compound	symmetry	system	theory	remark	result
zinc-blende ZnSe	F-43m	Mg on Zn's site	HSE06	-	distance from the Mg atom to its nearest neighbour, Se (charge 0) 2.51 Å; displacement of the Mg atom from the lattice site (charge 0) 0.01 Å
Si(100)-(2×1), with one OH and one H on each dimer, and every OH on the same side of the row	-	etch step (*Si)2(*SiH)Si(OH) + HF(g) + HF(g) → (*Si)2(*SiH)SiF + HF(g) + H2O(g) (HF replacing OH, with a second HF as the proton's relay), 1.18 nm² cell	rev-vdW-DF2//r2SCAN+rVV10	not checked against measurements	co-adsorption energy of both molecules before reaction (negative if bound) -1.14 eV; reaction energy (from the separated reactants to the separated products) -0.33 eV; reaction energy (from the separated reactants to the adsorbed products, before desorption) -1.13 eV; desorption energy of both gaseous products 0.81 eV
amorphous In-Zn oxide (In:Zn = 1:1)	-	In atom (bonded to 5 O; to 6 O without the defect; 2.35 Å from the defect) at an O vacancy (charge +2; the missing O was bonded to 4 In; nearest metals In at 2.3 Å, In at 2.3 Å, In at 2.3 Å, In at 2.5 Å and In at 3.3 Å)	LAK on r2SCAN geometries	such values missed their lab check, which had only other elements; a learned potential made the glass; the structure isn't a minimum in HSE06; includes a lasting rearrangement of the glass	quadrupole coupling C_Q of ¹¹⁵In 271 MHz
CaCu5-type SrCu5	P6/mmm, #191	-	r2SCAN + SOC + Boltzmann transport	the same calculation in r2SCAN missed its lab check	phonon-limited resistivity at 373 K (along a) 17.5 μΩ cm; phonon-limited resistivity at 373 K (along c) 8.84 μΩ cm; phonon-limited resistivity at 373 K (averaged over directions) 13.2 μΩ cm
gas-phase dissociation SiH3(NMe2)⁺ → SiH3⁺ + NMe2	-	-	ωB97M-V//ωB97X-D3(BJ)	not checked against measurements	dissociation energy at 0 K 3.74 eV
ruthenium-doped penta-PdSe2 monolayer, ruthenium on the palladium site, free-standing	-	-	dielectric-dependent range-separated hybrid r2SCAN	-	most stable charge with Fermi level in mid gap 0.00 e; highest stable charge 1 e; lowest stable charge -1 e
amorphous InGaZnO4 (cooled at 3 K/ps)	-	Zn atom (bonded to 4 O; 2.94 Å from the defect) at interstitial H (charge -1; as a hydroxyl; nearest metals Ga at 2.4 Å, Zn at 2.5 Å, Zn at 2.9 Å, Zn at 2.9 Å and Ga at 3.1 Å)	r2SCAN	not checked against measurements; a learned potential made the glass; metals trap two of the electrons, and in HSE06 such forms are almost never as stable as charge +1; without the cell's charged background, about 0.2 eV higher per unit of positive charge; with the core hole its sign may differ	initial-state Zn 1s binding-energy shift (relative to its element's mean in the defect-free film) 0.21 eV; initial-state Zn 1s binding-energy shift (relative to the same atom without the defect) -0.07 eV
a single W adatom on one layer of pseudomorphic Pt on Ru(0001)	-	-	PBEsol	not checked against measurements; the added element's arrangement is assumed	hopping diffusion barrier in the easiest direction 0.401 eV; barrier for exchange with a surface atom 1.244 eV
H_i in a-In-Zn-O (In:Zn = 1:2)	-	charge +1, as a hydroxyl whose O is bonded to Zn at 2.02 Å, In at 2.16 Å, In at 2.34 Å, with the next O 1.58 Å from H	r2SCAN	a learned potential made the glass; this method's wavenumbers just missed their lab check	harmonic O-H stretch wavenumber 2815 cm-1; O-H bond length 1.010 Å; Bader charge of H 0.62 e
gas-phase ion-pair formation e⁻ + Mo(MeCp)(CO) → Mo(MeCp)⁻ + CO⁺ + e⁻	-	-	B2GP-PLYP-D3(BJ)//ωB97X-D3(BJ)	not checked against measurements; a ground state's spin is unsure; spin-contaminated	thermochemical threshold energy at 0 K 15.71 eV
adlayer of RhCp on Rh(211)	-	1.78 nm² cell	rev-vdW-DF2	-	work function (0.6 per nm²) 4.62 eV; mean Bader charge per adsorbate (0.6 per nm²) 0.24 e; work function (1.1 per nm²) 4.25 eV; mean Bader charge per adsorbate (1.1 per nm²) 0.06 e; work function (1.7 per nm²) 4.14 eV; mean Bader charge per adsorbate (1.7 per nm²) -0.12 e
zircon (ZrSiO4)	-	Na hopping between interstitial positions, path: the lowest for long-range travel along one line, charge +1	HSE06	not checked against measurements	migration barrier 0.15 eV; migration volume (positive if pressure raises the barrier) 0.6 Å³; slope of the migration barrier with tensile biaxial strain in the (001) plane -25 meV/%; slope of the migration barrier with tensile strain under uniaxial stress along [100] -12 meV/%
Sc-substituted GaN in the layered hexagonal phase, kept flat, with Sc at 25% cation-site occupancy	-	stress-free, one quasi-random Ga36Sc12N48 cell	LDA	not checked against measurements	energy relative to the wurtzite phase 252.1 meV per formula unit
gaseous AlH(CH3)Br	-	10 Pa in 100 Pa of N2	unimolecular rate theory on r2SCAN-D4//PBE0-D3(BJ)	the same calculation in ωB97M-V missed its lab check on main-group rates	log10 of the total one-step unimolecular decomposition rate in s⁻¹ (100 °C) -24.6; log10 of the total one-step unimolecular decomposition rate in s⁻¹ (200 °C) -16.1; log10 of the total one-step unimolecular decomposition rate in s⁻¹ (300 °C) -10.8; log10 of the total one-step unimolecular decomposition rate in s⁻¹ (400 °C) -7.2; temperature at which the total one-step unimolecular decomposition rate reaches 0.01 s⁻¹ 625 °C
gas-phase ion-pair formation e⁻ + AlMeCl2 → AlMeCl⁺ + Cl⁻ + e⁻	-	-	r2SCAN-D4//ωB97X-D3(BJ)	not checked against measurements	thermochemical threshold energy at 0 K 8.52 eV
single gas-phase pair of neutral K and Tc atoms	-	lowest electronic state found, relative to the separate atoms	scalar-relativistic r2SCAN	not checked against measurements	interaction energy (0.6 Å apart) 841.9 eV; interaction energy (0.7 Å apart) 510.4 eV; interaction energy (0.8 Å apart) 308.2 eV